First-principles data

Crystal; Symmetry; Case; Theory; Integrated p spin density inside the atomic PAW sphere [electrons]
monoclinic HfO2; P21/c; Y on Hf's site next to interstitial H, charge +1, spin 1/2, about C1 symmetry, nucleus: O with 2 Hf at 2.14 to 2.17 Å and 1 Y at 2.39 Å, with the most spin; HSE06; 0.640